## Na4AgPd3O8 (C2/m)
DFT-r2SCAN results
largest magnetic moment from the spin density integrated over an atomic sphere: 0.39 μB

## La3CoSb (Pm-3m)
r²SCAN+rVV10 results
largest magnetic moment from the spin density integrated over an atomic sphere: 0.22 μB

## MnSiF6 (manganese hexafluorosilicate) (P2_1/c)
r²SCAN+U results
largest magnetic moment from the spin density integrated over an atomic sphere: 4.30 μB
average spin splitting within 1 eV below the valence band maximum: 0.002 eV
average spin splitting within 1 eV above the conduction band minimum: 0.001 eV
stabilization energy of the best altermagnetic state over the best competing magnetic state: 0.0 meV per magnetic atom

## Ta3FeRu4 (Pmmm)
DFT-r2SCAN results
largest magnetic moment from the spin density integrated over an atomic sphere: 3.20 μB